Computed values

## clean Ru(0001) surface, (cyclopentadienyl)tris(dimethylamido)hafnium adsorbed on a full inhibitor layer of trichloro(propyl)silane (bound by Si(nPr)Cl3 → SiC3H7Cl* + 2 Cl*; 1.3 per nm²), less one molecule per cell,, 1.57 nm² cell
rev-vdW-DF2//r2SCAN+rVV10 results
remark: not checked against measurements; the inhibitors move aside, over an unknown barrier
molecular adsorption energy (negative if bound): -2.96 eV

## methylated amorphous SiO2 with 2.8 Si-CH3/nm² and 1.4 OH/nm² (model of SiOCH), trimethoxy(phenyl)silane adsorbed, 1.45 nm² cell
rev-vdW-DF2//r2SCAN+rVV10 results
remark: not checked against measurements; one patch of a glass that a learned potential made; the slab may have a lower form
molecular adsorption energy (negative if bound): -1.05 eV

## amorphous Al2O3 with 7.2×10¹⁴ OH/cm², MoCl5 adsorbed on a full inhibitor layer of acetylacetone (enol) (bound by Hacac + OH* → C5H7O2* + H2O; 3.6 per nm²), less one molecule per cell,, 1.11 nm² cell
HSE06-D3(BJ)//r2SCAN+rVV10 results
remark: not checked against measurements; a better pose may have been missed; one patch of a glass that a learned potential made; the adsorbed precursor has a lower state, perhaps behind a barrier; the slab has a lower form
molecular adsorption energy (negative if bound): -0.74 eV

## clean W(110) surface, tetrakis(dimethylamido)hafnium adsorbed on a full inhibitor layer of 1,3-dimethylimidazol-2-ylidene (bound by IMe → C5H7N2* + ½ H2; 3.4 per nm²), less one molecule per cell,, 1.48 nm² cell
rev-vdW-DF2//r2SCAN+rVV10 results
remark: not checked against measurements
molecular adsorption energy (negative if bound): -0.85 eV

## amorphous HfO2 with 6.7×10¹⁴ OH/cm², H2 adsorbed on a full inhibitor layer of bis(dimethylamino)dimethylsilane (bound by SiMe2(NMe2)2 + H* → SiC4H12N* + C2H7N; 1.7 per nm²), 1.19 nm² cell
optB88-vdW//r2SCAN+rVV10 results
remark: r2SCAN+rVV10 missed its lab check on layers' densities and losses; one patch of a glass that a learned potential made
molecular adsorption energy (negative if bound): -0.10 eV

## amorphous Si3N4 surface with 4.3 NH2 nm⁻² and 4.3 NH nm⁻², HfCl4 adsorbed on a full inhibitor layer of acetylacetone (enol) (bound by Hacac + NH2* → C5H7O2* + NH3; 3.4 per nm²), less one molecule per cell,, 1.16 nm² cell
HSE06-D3(BJ)//r2SCAN+rVV10 results
remark: not checked against measurements; one patch of a glass that a learned potential made; the slab has a lower form
molecular adsorption energy (negative if bound): -1.53 eV

## clean Cu(111) surface, ethanethiol adsorbed, 0.88 nm² cell
optB88-vdW//r2SCAN+rVV10 results
remark: not checked against measurements
molecular adsorption energy (negative if bound): -0.78 eV

## clean Mo(110) surface, bis(acetylacetonato)dioxomolybdenum adsorbed, 1.54 nm² cell
optB88-vdW//r2SCAN+rVV10 results
remark: not checked against measurements; the adsorbed molecule has a nearly broken bond
molecular adsorption energy (negative if bound): -5.69 eV